At the hybrid DFT (HSE06) level, a neutral vacancy on the In sublattice (VIn) (site 1 of 3) in In₇AlAs₈ (No. 119) (32-atom cell, from the pure elements) (remark: doubtful: it includes the strain energy of another functional's geometry) shows a defect formation energy of 4.26 eV.
At the vdW-DF level, the antifluorite Li₂S (110) surface (No. 225) (12.0 Å film) shows an ionization potential of 5.45 eV.
According to DFT-PBEsol, Ba₃Ca₃As₄P₂ (No. 155) has a volume of 29.6 Å³ per atom.
At the DFT (LDA) level, As at the P position (AsP) (next to 6 Cr and 3 Nb) in NbCrP (No. 157) (1 in 9) (remark: doubtful: it includes the strain energy of another functional's geometry) shows a substitution energy of 1.13 eV.
According to SG4, the RhInBi (110) surface (No. 216) (11.4 Å film) (remark: doubtful) has a density of states within about 0.2 eV of the Fermi level of 0.515 states/eV per atom.
According to r2SCAN+SOC, the Ca₂PdIn (110) surface (No. 123) (5.0 Å film) has a density of states within about 0.2 eV of the Fermi level of 0.423 states/eV per atom.
At the TM level, neutral F at an interstitial site (Fᵢ) in BaLaNO (No. 26) (32-atom cell) (remark: doubtful: the moment doesn't fit the electron count, so bands are partly filled on this k-mesh) shows a net spin moment of the cell of 0.780 μB and a largest spin moment on one atom of 0.068 μB.
According to mBEEF, the (100) surface of Cu2GeSe2Te (Imm2) (8.1 Å film) (remark: doubtful: the gap is so narrow that the bands may be crossed or inverted) has a calculated smallest direct gap of 0.055 eV.
At the DFT-PBEsol level, a neutral vacancy on the N sublattice (VN) (site 3 of 4) in HfZr₂N₂O₃ (No. 8) (32-atom cell) shows a calculated gap between filled and empty levels of 0.000 eV.
According to PET-OMat-S (machine-learned potential), the Pb₄SnSe₂Te₃ (100) surface (No. 44) (8.9 Å film) has a surface energy of 0.19 J/m².
At the r2SCAN+rVV10 level, the (001) surface of MgHf2O5 (Cmcm) (15.5 Å film) (remark: doubtful: it includes the strain energy of another functional's geometry) shows a surface energy of 2.11 J/m².
At the DFT (LDA) level, a neutral Ga-on-Y antisite defect (GaY) in Y₂AgCu₄Ga₃ (No. 115) (30-atom cell, from the pure elements) (remark: doubtful: it includes the strain energy of another functional's geometry) shows a defect formation energy of 3.19 eV.
According to DFT-PBEsol, the MgScGa (101̄0) surface (No. 189) (12.0 Å film) has a density of states within about 0.2 eV of the Fermi level of 0.725 states/eV per atom.
At the DFT (r2SCAN) level, a neutral N-on-C antisite defect (NC) in Nb₂CN (No. 187) (32-atom cell) shows a mean outward shift of the defect site's first shell of neighbours of 0.014 Å and a largest shift of a host atom of 0.018 Å.
According to DFT (r2SCAN), the KLiCu₂Cl₄ (001) surface (No. 23) (4.0 Å film) has a calculated smallest direct gap of 3.318 eV.
According to rev-vdW-DF2, the Hf₄ZnGa (101) surface (No. 124) (8.1 Å film) has a work function of 3.95 eV.
At the DFT (r2SCAN) level, a neutral Zn-on-Mg antisite in MgHgZn2Te4 (R3m) (32-atom cell, from the pure elements) shows a defect formation energy of 0.97 eV.
At the hybrid DFT (HSE06) level, a (112̄0)-oriented slab of BaAuGe (about 9 Å thick (on the ordered crystal's own axes)) shows a density of states within about 0.2 eV of the Fermi level of 0.784 states/eV per atom.
At the vdW-DF2 level, the ScCuIn (101̄0) surface (No. 189) (19.0 Å film) shows a work function of 4.03 eV.
According to DFT (LDA), In₅AlN₅As (No. 1) has a density of states within about 0.4 eV of the Fermi level of 0.072 states/eV per atom.
At the hybrid DFT (HSE06) level, the ScWN₃ (001) surface (No. 11) (15.0 Å film) shows an ionization potential of 6.05 eV.
According to BEEF-vdW, Mg6RhAg2 (P-3m1) (remark: doubtful: it includes the strain energy of another functional's geometry) has an energy of formation of -0.19 eV per atom.
At the DFT-PBEsol level, the YRhAu₂ (100) surface (No. 139) (6.0 Å film) shows a work function of 4.29 eV.
At the hybrid DFT (HSE06) level, TaNi₂AlGe₂ (No. 107) shows a density of states within about 0.4 eV of the Fermi level of 0.281 states/eV per atom.
At the DFT-PBEsol level, the FeCo₂ (110) surface (No. 12) (10.2 Å film) shows a mean distance to the nearest neighbour of 2.327 Å, a distance between the film's outermost nuclei of 8.956 Å and a shortest distance between two atoms of 2.230 Å.
According to DFT (r2SCAN), a neutral Ir vacancy in IrAsTe (Pmn21) (24-atom cell) has a mean outward shift of the defect site's first shell of neighbours of 0.013 Å and a largest shift of a host atom of 0.163 Å.
According to LDA+SOC, UGa₃ (No. 221) has a density of states within about 0.4 eV of the Fermi level of 1.454 states/eV per atom, a largest spin moment on one atom of 1.490 μB and a largest orbital moment on one atom, in size of 1.612 μB. In the lab, UGa3 (Pm-3m) shows an ordered moment of 0.72 μB (Cu3Au type, for U, 4.2 K, neutron diffraction).
According to PBEsol+U, Ni at the Zr position (NiZr) in c-Zr₃N₄ (1 in 12) has a largest spin moment on one atom of 0.000 μB.
According to hybrid DFT (HSE06), the Zr₂IrP (010) surface (No. 11) (5.7 Å film) has a density of states within about 0.2 eV of the Fermi level of 0.602 states/eV per atom.
According to DFT (r2SCAN), Sn₇C (No. 215) has an energy of formation of 0.41 eV per atom.
According to DFT-PBEsol, BaRh₃Ge₂ (No. 191) has an elastic constant C44 of 78.29 GPa, a Poisson's ratio (Hill average) of 0.274, a longitudinal speed of sound in a polycrystal of 5.144 km/s, a transverse speed of sound in a polycrystal of 2.869 km/s and an elastic Debye temperature of 364.0 K.
According to DFT-PBEsol, Ag substituting for Au in ZrAu (P4/nmm) (1 in 16) has a substitution energy of 0.82 eV.